Calculated properties

## CuZn2AlSe4 (copper zinc aluminum selenide) in I-42m, (102) surface plane, slab: large
the study of adsorption in HSE06+D4 (starting from r²SCAN's structures) results
adsorption energy of CO by HSE06+D4: -0.68 eV

## Y3NTe3 in P21/c
r²SCAN+rVV10 results
volume: 28 Å³ per atom

## Ca3NiP2 (calcium nickel phosphide) in Pnma
r²SCAN+rVV10 results
formation energy: -1.1 eV per atom

## Sc4AsS3 in I4/mmm
r²SCAN+rVV10 results
net magnetic moment: 0.0 μB per atom

## SrLa2O4 (strontium lanthanum oxide) in Pnma
r2SCAN meta-GGA results
volume: 17 Å³ per atom

## LaAl3Te6 (lanthanum aluminum telluride) in I422, (100) surface plane
r2SCAN meta-GGA results
ionization potential: 5.4 eV

## zinc hexafluorostannate in R-3
HSE06 hybrid DFT results
theoretical band gap: 6.4 eV

## Mg2MnNi2Cu intermetallic in Cmcm, (001) surface plane
r2SCAN meta-GGA results
work function: 3.5 eV

## Li7BaBi intermetallic in P3m1
DFT (PBEsol) results
bulk modulus: 16 GPa

## Ge4TeSe3 in R3m, V_Se× defect, Se-rich conditions
r²SCAN+rVV10 results
formation energy: 1.9 eV

## KTeOF5 in P4/nmm
r2SCAN meta-GGA results
formation energy: -2.2 eV per atom

## RuNbO4 (ruthenium niobium oxide) in P21/c, (110) surface plane
r2SCAN meta-GGA results
surface energy: 1.4 J/m²